Simulation summary

1. Sn<sub>2</sub>Se<sub>2</sub>S (Cmc2<sub>1</sub>): r2SCAN+rVV10 E<sub>f</sub> -0.36 eV atom⁻¹
2. HfPtZn (P-62m): r2SCAN meta-GGA E<sub>f</sub> -0.88 eV atom⁻¹
3. Ca2IrPd3Sn4 (P-4m2): r2SCAN meta-GGA E<sub>f</sub> -0.64 eV atom⁻¹
4. CaPd<sub>7</sub>As<sub>2</sub> (I4/mmm): r2SCAN meta-GGA E<sub>f</sub> -0.49 eV atom⁻¹
5. Tl<sub>2</sub>CuCoO<sub>4</sub> (Fddd): r2SCAN+U+rVV10 E<sub>f</sub> -0.71 eV atom⁻¹
6. YAu<sub>4</sub>In (Cmmm): r2SCAN meta-GGA E<sub>f</sub> -0.57 eV atom⁻¹
7. V<sub>6</sub>Rh<sub>5</sub>Pd (Pm): r2SCAN meta-GGA E<sub>f</sub> -0.39 eV atom⁻¹
8. Ti(IO<sub>3</sub>)<sub>2</sub>F<sub>2</sub> (P2<sub>1</sub>): r2SCAN+rVV10 E<sub>f</sub> -1.51 eV atom⁻¹
9. Na2U2O5F2 (I4/mmm): r2SCAN+U E<sub>f</sub> -3.23 eV atom⁻¹
10. Tl<sub>2</sub>MgF<sub>4</sub> (I4/mmm): r2SCAN meta-GGA E<sub>f</sub> -2.74 eV atom⁻¹
11. K4Tb3TmSe8 (R-3m): r2SCAN+rVV10 E<sub>f</sub> -2.06 eV atom⁻¹
12. TiIn (P4/mmm): r2SCAN meta-GGA E<sub>f</sub> -0.26 eV atom⁻¹
13. CsYbTe<sub>4</sub> (P4/nbm): r2SCAN+rVV10 E<sub>f</sub> -1.04 eV atom⁻¹
14. Tl<sub>2</sub>PuCl<sub>6</sub> (P2<sub>1</sub>/c): r2SCAN+U E<sub>f</sub> -1.71 eV atom⁻¹
15. SrIrO<sub>4</sub> (Cmc2<sub>1</sub>): r2SCAN meta-GGA E<sub>f</sub> -1.57 eV atom⁻¹
16. Na<sub>4</sub>PaHf<sub>3</sub>S<sub>8</sub> (R-3m): r2SCAN meta-GGA E<sub>f</sub> -1.67 eV atom⁻¹
17. K<sub>3</sub>PmDy<sub>2</sub>S<sub>6</sub> (C2/m): r2SCAN+rVV10 E<sub>f</sub> -2.19 eV atom⁻¹
18. Nb<sub>2</sub>Pd<sub>6</sub>Pt (C2/m): r2SCAN meta-GGA E<sub>f</sub> -0.41 eV atom⁻¹
19. RbHgAsCl<sub>6</sub> (P312): r2SCAN+rVV10 E<sub>f</sub> -1.14 eV atom⁻¹
20. Ti<sub>4</sub>Mn<sub>3</sub>Co (Pmmm): r2SCAN meta-GGA E<sub>f</sub> -0.19 eV atom⁻¹
21. (H<sub>3</sub>O)SbF<sub>6</sub> (I2<sub>1</sub>3): r2SCAN+rVV10 E<sub>f</sub> -2.03 eV atom⁻¹
22. CsRbNaAs (P-3m1): r2SCAN+rVV10 E<sub>f</sub> -0.48 eV atom⁻¹
23. KCuUS<sub>4</sub> (P-1): r2SCAN meta-GGA E<sub>f</sub> -1.24 eV atom⁻¹
24. Ba2GeSbSe5 (Cmc21): r2SCAN+rVV10 E<sub>f</sub> -1.27 eV atom⁻¹